Simulation summary

Crystal  Case  Functional  Remark  Result
Ru substituting for Si at the (131) twin boundary in C54 TiSi2  substituting on the most compressed Si site, one solute atom per 0.73 nm², with a the shortest axis and c the longest  DFT (r2SCAN)  not checked against measurements  impurity segregation energy with respect to a substitutional lattice site in bulk TiSi2 (negative if bound) -0.79 eV
gas-phase reaction HfCl4 + Si(OH)(OSiH3)3 → Hf(OSi(OSiH3)3)Cl3 + HCl  second reactant: a molecular model of a lone silanol; surface modeled: silica  r²SCAN-D4//ωB97X-D3(BJ)  not checked against measurements; the saddle lies below the separated products; another of the model's groups binds in the highest saddle, which may lie too low  ΔH‡(298 K) relative to separated reactants on the singlet surface -26.0 kJ mol⁻¹
amorphous Al2O3 with 7.2 OH/nm²  reaction O-H* + MoO2Br2 → O-MoO2Br* + HBr, cell footprint 1.11 nm²  r²SCAN+rVV10  not checked against measurements; one patch of a glass that a learned potential made; other bonds change too; the slab has a lower form  reaction energy from the separated reactants to the adsorbed products -1.47 eV; overall reaction energy, separated reactants to separated products -0.97 eV; by-product desorption energy 0.51 eV
amorphous SiO2 with 4.1 OH per nm²  MoO2Cl2 adsorbed on a full inhibitor layer of butyl(dimethylamino)dimethylsilane (bound by SiMe2(nBu)(NMe2) + H* → SiC6H15* + C2H7N; 2.1 per nm²), 1.45 nm² cell  transition-state theory on r²SCAN+rVV10  not checked against measurements; one patch of a glass that a learned potential made; the slab has a lower form; with estimated vibrations  log10 of the molecular desorption rate constant in s⁻¹ at 250 °C 12.6